Simulation summary

Calculations on CsAlAs₂SeS₄ (No. 1) with DFT-r2SCAN yield a B0 of 16 GPa.

Calculations on Te6S3O20 (Pmn21) with r2SCAN+D4 yield a B0 of 33 GPa.

With r2SCAN+rVV10, we obtain for GeNb₂Mo₂S₈ (No. 64) a B0 of 70 GPa.

Calculations on ErY₂CuO₆ (No. 12) with DFT-r2SCAN yield a B0 of 154 GPa.

With DFT-r2SCAN, we obtain for PbSiTeO₆ (No. 149) a B0 of 126 GPa.

Calculations on potassium heptafluoroniobate (No. 14) with DFT-r2SCAN yield a B0 of 28 GPa.

Calculations on NiAlO(AsO4) (P-1) with r2SCAN+U yield a B0 of 142 GPa.

Calculations on TiTa6MoP8 (Cmm2) with DFT-PBEsol yield a B0 of 213 GPa.

With DFT-r2SCAN, we obtain for Ti₃O (No. 182) a B0 of 166 GPa.

With DFT-r2SCAN, we obtain for AcRhSi₃ (No. 107) a B0 of 115 GPa.

Calculations on La₃SiN₄ (No. 140) with DFT-r2SCAN yield a B0 of 137 GPa.

Calculations on TiSn₄Ge₃O₁₂ (No. 148) with DFT-r2SCAN yield a B0 of 35 GPa.

Calculations on CaY₆ZrCON₆ (No. 123) with r2SCAN+rVV10 yield a B0 of 171 GPa.

With r2SCAN+rVV10, we obtain for K₁₀H(CH₃)(CN₂)₄ (No. 2) a B0 of 30 GPa.

Calculations on NaLiSc2Te4 (Cccm) with r2SCAN+rVV10 yield a B0 of 42 GPa.

With DFT-r2SCAN, we obtain for LuNiAg (No. 63) a B0 of 97 GPa.

Calculations on Zr₁₄NbAg₂Hg₂Sn (No. 84) with r2SCAN+rVV10 yield a B0 of 115 GPa.

Calculations on CaMg₂Cl₆ (No. 162) with DFT-r2SCAN yield a B0 of 41 GPa.

With DFT-r2SCAN, we obtain for Be₂SiC₂ (No. 115) a B0 of 216 GPa.

Calculations on Rh₃Pt₈Ge (No. 164) with DFT-r2SCAN yield a B0 of 256 GPa.

With DFT-r2SCAN, we obtain for Cd8Zn24OTe31 (R3m) a B0 of 48 GPa.

Calculations on Ag₂TiAl (No. 99) with DFT-r2SCAN yield a B0 of 113 GPa.

Calculations on Ni₃InAs (No. 57) with DFT-r2SCAN yield a B0 of 152 GPa.

Calculations on Re4OsC2 (P63/mmc) with DFT-r2SCAN yield a B0 of 422 GPa.

Calculations on GdCu₁₈In₈Ga₉O₃₆ (No. 164) with DFT-r2SCAN yield a B0 of 150 GPa.

Calculations on TlSmMo₂O₈ (No. 126) with DFT-r2SCAN yield a B0 of 55 GPa.

With DFT-r2SCAN, we obtain for SrAu2SnS4 (C2221) a B0 of 34 GPa.

With DFT-r2SCAN, we obtain for AgBe₄VO₇ (No. 186) a B0 of 216 GPa.

With DFT-r2SCAN, we obtain for MgZr3N4 (P63/mmc) a B0 of 220 GPa.

With r2SCAN+D4, we obtain for TiMo₆S₁₄Cl₁₂ (No. 166) a B0 of 24 GPa.

Calculations on Ni₃RhPt₂ (No. 12) with DFT-r2SCAN yield a B0 of 225 GPa.

Calculations on Na₃Ru₄O₁₂ (No. 1) with DFT-r2SCAN yield a B0 of 69 GPa.